Simulation summary

Hf2TaNbCr8 (P-4m2), 2:2 superlattice; HSE06; theoretical band gap E_g: 0.00 eV
Sc2AsS (R-3m); HSE06; mean atomic volume: 19.0 Å³ per atom
PbSnSe2, sheet; r2SCAN (remark: doubtful); ionisation energy: 5.91 eV
Pt3Cu2 (R-3m); r2SCAN; ΔH_f: -0.06 eV/atom
RbEuO2 (R-3m); MS-PBEl; ΔH_f: -2.26 eV/atom
KRbGd2Se2S2 (Pm), 2:2 superlattice; PBEsol; bulk modulus K: 41 GPa
Ga2Se2Te (I41md); BEEF-vdW (remark: doubtful); CBM effective mass: 0.41 m₀
AuB2 (P6/mmm); r2SCAN; ΔH_f: 0.70 eV/atom
NbS2H, sheet, two layers, parallel, S over H; LDA; electron affinity: 4.54 eV
HfZrSiGeSe8 (I-4), 1:1 superlattice; PBEsol; ΔH_f: -0.67 eV/atom
ScTiCuAl3 (P-6m2), 2:2 superlattice; r2SCAN; mean atomic volume: 16.4 Å³ per atom
ScSF (P4/nmm); PBEsol; harmonic mean of the directional hole effective masses: 0.495 m₀